DFT results

formula & symmetry & functional & formation energy [eV per atom] \\
\hline
ordered Ba₀.₅Sr₀.₅NiZnSi₂ & No. 21 & PET-OMat-S (machine-learned potential) & -0.4 \\